Calculated properties

With unimolecular rate theory on CCSD(T)//PBE0-D3(BJ), we obtain for gaseous Al(CH3)Br2 (partial pressure 10 Pa in 100 Pa of N₂) (remark: the same calculation in ωB97M-V missed its lab check on main-group rates) a log₁₀ k_uni,tot (s⁻¹), upper bound for one-step decomposition at T = 100 °C of -30.2 and a log₁₀ k_uni,tot (s⁻¹), upper bound for one-step decomposition at T = 200 °C of -20.2.
Calculations on gaseous Co(Me-amd)2 (10 Pa in 100 Pa of N2, Me-amd: N,N'-dimethylacetamidinate) with unimolecular rate theory on PBE0-D3(BJ) (remark: the same calculation in ωB97M-V missed its lab check on main-group rates; a ground state's spin is unsure) yield a log₁₀ k_uni,tot (s⁻¹), upper bound for one-step decomposition at T = 100 °C of -17.8, a log₁₀ k_uni,tot (s⁻¹), upper bound for one-step decomposition at T = 200 °C of -9.8, a log₁₀ k_uni,tot (s⁻¹), upper bound for one-step decomposition at T = 300 °C of -4.4 and a log₁₀ k_uni,tot (s⁻¹), upper bound for one-step decomposition at T = 400 °C of -0.7.